Simulation summary

[r²SCAN] Ca1 F1 H3 K2 (space group Immm): nearest-neighbour bond length d(Ca–H) = 2.19 angstrom, nearest-neighbour bond length d(Ca–F) = 2.21 angstrom, nearest-neighbour bond length d(K–H) = 2.67 angstrom